Simulation summary

LaCo6Si4 in P-6m2, no. 187
functional: DFT (r2SCAN)
bulk elastic modulus: 171 GPa

CuZn2AlS4 in I-42m, no. 121
functional: DFT (r2SCAN)
bulk elastic modulus: 83 GPa

AuAlSiO4 in R3c, no. 161
functional: DFT (r2SCAN)
bulk elastic modulus: 68 GPa

AlTi2V2N3 in P63/mmc
functional: DFT-PBEsol
bulk elastic modulus: 230 GPa

SrCaTi2Ge2O10 in P21, no. 4
functional: DFT (r2SCAN)
bulk elastic modulus: 115 GPa

Mn6AlSi in P4/mmm, no. 123
functional: DFT (r2SCAN)
bulk elastic modulus: 126 GPa

SrZnMn(PO4)2 in P-1, no. 2
functional: r2SCAN+U
bulk elastic modulus: 84 GPa

AgPtF6 in P-1
functional: DFT (r2SCAN)
bulk elastic modulus: 35 GPa

Sc3Ge in Pm-3m, no. 221
functional: DFT (r2SCAN)
bulk elastic modulus: 72 GPa

Gd3ONSe2 in C2/m, no. 12
functional: DFT (r2SCAN)
bulk elastic modulus: 75 GPa

Na6Ge2S7 in C2/c, no. 15
functional: DFT (r2SCAN)
bulk elastic modulus: 26 GPa